First-principles data

Task: estimate the r2SCAN+rVV10 on r2SCAN geometries result for one impact of a neutral 50 eV Ar atom on bare W(110) surface (incident at 75° from the normal, on a line that passes 1.79 Å from W at the top and 1.24 Å from W at the top, slab at 0 K, at the moment of the greatest force on the projectile) (remark: not checked against measurements; one trajectory, not a mean).
Answer: potential energy referenced to the undisturbed surface and a distant projectile 2.88 eV